Calculated properties

An unsupported (111) film with a thickness of 0.62 nm, made of Cu (space group Fm-3m) (3-atomic-layer slab, ordered F adsorption on the top side at a coverage of 9 × 10¹⁴ atoms/cm², conduction along [10-1] at 300 K) was studied in r2SCAN (remark: not checked against measurements), where its ballistic conductance per width equals 6.28 G₀/nm, its ballistic conductance per cross-sectional area equals 0.786 ×10¹⁵ S/m², its ratio to the bulk's ballistic conductance per area equals 0.669, its ratio to the bulk's conductivity (at the same constant relaxation time) equals 0.459 and its ratio to the clean film's ballistic conductance (along the same crystal direction) equals 0.603.